Computed values

Formula, Space group, Functional, K 3p orbital occupancy per atom, Band center ε_3p − E_VBM of occupied K states [eV], Au 5d orbital occupancy per atom, Band center ε_5d − E_VBM of occupied Au states [eV], S 3p orbital occupancy per atom, Band center ε_3p − E_VBM of occupied S states [eV]
orthorhombic KNa₂AuS₂, Pnnm, r2SCAN+rVV10, 6.0, -13.54, 9.6, -3.06, 5.2, -1.68